Calculated properties

[r2SCAN meta-GGA] orthorhombic Ca3 N3 Nb1 (Cmcm, #63): hole effective mass along [001] = 0.21 mₑ, hole effective mass along b = 26 mₑ
[r2SCAN meta-GGA] monoclinic Cu4 Ga2 Sr3 (C2/m, #12): real part of the dielectric function at 633 nm = -9.4, ε″(633 nm) = 14
[r2SCAN meta-GGA] tetragonal C1 In1 Mn1 Sc2 (P4/mmm, #123): largest sphere-integrated spin magnetisation = 3.15 μB
[r2SCAN meta-GGA] AgTaF6 (P-31c): bulk modulus divided by modulus of rigidity = 2.05, longitudinal sound velocity = 1.79 km/s, transverse speed of sound = 0.97 km/s, average sound velocity = 1.08 km/s, θ_Debye = 127 K, κph,min = 0.32 W m-1 K-1